{"formula": "HfS2 monolayer/PdBi2 interface", "xc": "r2SCAN+rVV10", "ideal work of separation (unrelaxed) [J/m²]": 0.412, "vertical separation d_z at the interface [angstrom]": 3.249, "contact work function [eV]": 3.799, "vacuum level change (sheet-covered minus bare surface) [eV]": 1.278}